Simulation summary

Formula, Symmetry, Theory, Remark, Formation energy per atom [eV per atom]
In3AlSbN3, Pmm2, MS2, doubtful: it includes the strain energy of another functional's geometry, 0.0
tungsten cadmium indium fluoride (WCdInF₆), "P312, No. 149", PBEsol, "doubtful: the cells may be in different spin or electronic states, so their differences needn't come from the stated change", -1.9
Mo₃HfS₇Te, "P3m1, No. 156", HSE06+D3(BJ), -, -1.0
Ca3ZnV2O8, R-3m, PBEsol, -, -2.5
RbHgBiBrCl₅, "P1, No. 1", r2SCAN, -, -1.3
Nb6VZn, I4/mmm, HSE06, -, 0.1
GeSnSSe, "Cm, No. 8", LDA, doubtful: it includes the strain energy of another functional's geometry, -0.4
CdSiAsN, "I2₁2₁2₁, No. 24", HSE06, doubtful: it includes the strain energy of another functional's geometry, -0.2
CuVN2, R-3m, RPA@r2SCAN, -, -0.1
calcium yttrium tin carbide (CaY₂SnC), "P4/mmm, No. 123", rSCAN, -, -0.7
Rb4LiI5, R-3m, r2SCAN, -, -1.7
strontium lutetium silver fluoride (Sr₂LuAgF₈), "I4/mmm, No. 139", HSE06, -, -3.6